compound & symmetry & case & theory & remark & result \\
\hline
Hf4MoPd & P4/mmm & Ta substituting for Hf (next to 9 Hf, 1 Mo and 4 Pd), 1 in 16 & OFR2 & - & mean density of states in a window of roughly ±0.4 eV centred on E$_F$ 1.145 states/eV per atom \\
Pt$_2$B & P6$_3$/mmc & Te$_{\mathrm{B}}$, 1 in every 8 substituted & r²SCAN+SOC & - & mean density of states in a window of roughly ±0.4 eV centred on E$_F$ 0.434 states/eV per atom \\
Sn$_2$Ge$_5$C & Pm & V$_{\mathrm{Sn}}$ (q = 0) (next to 2 C), 32-atom host supercell, chemical potentials taken from the elemental phases & r2SCAN & - & ΔE$_f$ 1.67 eV \\
Zn$_3$Zr$_3$N & Fd$\bar{3}$m & Si$_{\mathrm{Zn}}$ (12-fold site), 1 in every 12 substituted & r2SCAN & - & mean density of states in a window of roughly ±0.4 eV centred on E$_F$ 0.581 states/eV per atom \\
Tl4ZrTe4 & C2/m & (110) surface, 8.1 Å film & MACE-MPA-0 (machine-learned potential) & - & specific surface energy 0.20 J/m² \\
(010)-oriented Cu$_2$MgSiSe$_3$Te surface & Cm & 8.2 Å slab & HISS & - & calculated energy band gap 2.95 eV \\
Bi$_2$MgBa$_2$ & Ibam & - & PET-MAD-S 1.6 (machine-learned potential) & - & modulus of rigidity (Hill average) 14.94 GPa; Young's modulus (Voigt–Reuss–Hill average) 37.75 GPa; Poisson's ratio (Hill) 0.263; longitudinal wave speed c$_L$ in a polycrystal 2.801 km/s; isotropic aggregate V$_S$ 1.588 km/s; elastic Debye temperature θ$_D$ 153.5 K \\
(001)-oriented perovskite calcium titanate surface & Pnma & 8.0 Å slab & r2SCAN & - & specific surface energy 1.22 J/m² \\
PbMgP$_2$ & I$\bar{4}$2d & - & B3LYP & - & calculated energy band gap 1.24 eV \\
Hf2PdAu3 & P4mm & (110) surface, 9.9 Å film & HSE06 & doubtful: it includes the strain energy of another functional's geometry & specific surface energy 1.51 J/m² \\
chalcopyrite magnesium germanium phosphide & - & Nb$_{\mathrm{Ge}}$, 1 in every 8 substituted & LDA+U & - & net magnetic moment of the simulation cell (spin only) 0.940 μB; highest spin moment of any atom 0.514 μB \\
Ni6Zn2C & P4/mmm & - & HSE06 & - & mean density of states in a window of roughly ±0.4 eV centred on E$_F$ 0.254 states/eV per atom \\
Ti2Si3 & P63/mmc & neutral Si vacancy (7-fold site), 40-atom cell & PBEsol & - & mean density of states in a window of roughly ±0.4 eV centred on E$_F$ 0.627 states/eV per atom \\
CuAsF$_5$ & C2/c & - & HSE06+D3(BJ) & not the ground state & calculated energy gap between occupied and unoccupied states 4.290 eV; highest spin moment of any atom 0.831 μB \\
Au$_2$Ag$_7$ & C2/m & - & r2SCAN & - & formation energy per atom -0.03 eV/atom \\
Zn3Ta2O8 & C2/c & - & PBEsol & - & formation energy per atom -2.24 eV/atom \\
Al6N2P3As & Cm & Zn substituting for Al (site 6 of 6), 1 in 18 & HSE06 & - & energy of substitution 1.71 eV \\
SiBiTe3 & P-31m & - & LDA & doubtful & CBM effective mass 0.11 m0 \\
Sr2AuCu3Sn4 & P-4m2 & neutral Sn vacancy (site 1 of 3), 30-atom cell, from the pure elements & HSE06 & doubtful: it includes the strain energy of another functional's geometry & ΔE$_f$ 1.09 eV \\
Cu$_2$AgPS$_4$ & Pmn2$_1$ & Te$_{\mathrm{S}}$ (site 2 of 3), 1 in every 16 substituted & r²SCAN+D3(BJ) & - & calculated widest DOS gap near the Fermi level E$_F$ 1.482 eV; calculated energy gap between occupied and unoccupied states 1.482 eV \\
(100)-oriented MnCaF$_6$ surface & C2/m & 11.7 Å slab & optPBE-vdW & doubtful: it includes the strain energy of another functional's geometry & specific surface energy 0.40 J/m² \\
ordered Ba$_{0.2}$Sr$_{0.8}$O & C2/m & - & r²SCAN+D4 & - & atomic volume 17.9 Å³/atom \\
Sc3NO3 & P21/m & (010) surface, 6.3 Å film & HSE12 & - & calculated energy band gap 4.18 eV \\
barium disilicide & P6/mmm & Au$_{\mathrm{Si}}$, x_Au = 4.17% & r2SCAN & - & mean dopant–neighbour distance over the 3 closest atoms 2.435 Å \\